Within rev-vdW-DF2//r2SCAN+rVV10, the reaction Hf* + 4 F* + SiCl4(g) → Hf vacancy + HfF3Cl(g) + SiFCl3(g) at a top Hf atom (originally bonded to 5 F and 1 O) on amorphous-phase HfO2, θ(F) = 6.7 nm⁻² (1.19 nm² cell) (remark: r2SCAN+rVV10 missed its lab check on which materials etch; one patch of a glass that a learned potential made; the surface is metastable, as it has a lower form) is found to have a total reaction energy per atom removed of 3.13 eV.